Computed values

Formula & Space group & Case & Method & Remark & Result \\
\hline
ZrPt6Zn5 & #65 & - & vdW-DF2 & - & DOS within ~0.4 eV of EF 0.267 states/eV per atom \\
Ta5Ru & #65 & (010)-oriented surface, d_slab = 6.8 Å & PET-MAD-S 1.6 (machine-learned potential) & - & specific surface energy 2.9 J/m^2 \\
ZrV2WC2 & Pmma & - & DFT-r2SCAN & - & average volume per atom 12 Å^3/atom \\
KTlCdSnTe4 & #23 & (010)-oriented surface, d_slab = 16.8 Å & DFT-r2SCAN & - & E_vac − E_CBM 4.3 eV \\
Na2MgSnSe4 & #82 & (100)-oriented surface, d_slab = 17.2 Å & DFT-PBEsol & - & mean nearest-neighbour distance 2.624 Å; slab thickness d between the centres of the outermost atoms 16.56 Å; shortest interatomic contact 2.462 Å \\
InGaSeTe & - & Bi_Se defect in a sheet, 1 out of 9 & r2SCAN-L & - & calculated largest Eg near the Fermi energy 0.980 eV; calculated occupied-unoccupied gap 0.000 eV \\
Ti2SnPtS8 & #156 & - & r2SCAN+rVV10 & - & cell parameter a 3.517 Å; unit-cell parameter c 22.71 Å \\
MgPtIn4 & #140 & (100)-oriented surface, d_slab = 3.4 Å & DFT-HSE06 & doubtful: it includes the strain energy of another functional's geometry & specific surface energy 0.7 J/m^2 \\
Nb4Ru5Co & #12 & - & PET-OMat-S (machine-learned potential) & - & average volume per atom 15 Å^3/atom \\
YIrO4 & P21/c & - & DFT-r2SCAN & - & average volume per atom 12 Å^3/atom \\
Ca2Zn3InGa4 & #21 & Hf_Ca defect, 1 out of 6 & DFT-r2SCAN & - & cell parameter a 5.863 Å; unit-cell edge length b 5.868 Å; unit-cell parameter c 11.21 Å; mean dopant-site bond length (CN = 16) 3.308 Å; volume change per atom -2.533 % \\
Fe4Co5Al3 & #44 & - & EAM (force field) & - & incompressibility 169 GPa \\
Cu2InO4 & #88 & neutral He_i defect, pure-element reservoirs, 28-atom supercell & DFT-r2SCAN & - & defect formation energy 2.7 eV \\
Y4Ga2N & - & (001) film, about 15 Å thick (on the ordered crystal's own axes), with Sc for the outermost Y & DFT-PBEsol & - & workfunction 3.0 eV \\
Zr4NiBi2 & #140 & - & DFT-HSE06 & - & calculated band gap 0.0 eV \\
CdZnSSe & #31 & (100)-oriented surface, d_slab = 8.1 Å & DFT-r2SCAN & - & specific surface energy 0.4 J/m^2 \\
Ac4O4BrCl3 & #107 & - & DFT-r2SCAN & doubtful & orientationally averaged effective hole mass (harmonic average) 1.694 m₀ \\
Cu3AlS4 & #121 & neutral Al_Cu defect (site 1 of 2), cell size N_atoms = 40 & optB88-vdW & - & DOS within ~0.4 eV of EF 0.561 states/eV per atom \\
Y2Ag2ZrTiS8 & #12 & - & DFT-PBEsol & - & formation enthalpy -1.4 eV per atom \\
Mo7Ag & #12 & neutral Mo_Ag defect, 32-atom host supercell, Ag-rich regime & BEEF-vdW & doubtful: it includes the strain energy of another functional's geometry & defect formation energy -2.6 eV \\
ScCuSnS3 & P21/m & Pb substituting for Cu, 1 in 6 & DFT-r2SCAN & doubtful: a label or description may not fit the structure that was computed & mean dopant-site bond length (CN = 4) 2.915 Å \\
MgZn2O3 & Amm2 & Cu substituting for Zn (site 3 of 4), 1 in 8 & vdW-DF & doubtful: it includes the strain energy of another functional's geometry & substitutional energy 2.3 eV \\
Zr4Fe2Pt2SbAs3 & #5 & - & DFT-HSE06 & - & calculated band gap 1.5 eV \\
Zr2PdGe2 & #12 & Si_Ge defect (next to 1 Ge, 3 Pd and 5 Zr), 1 out of 12 & DFT-HSE06 & - & DOS within ~0.4 eV of EF 0.350 states/eV per atom \\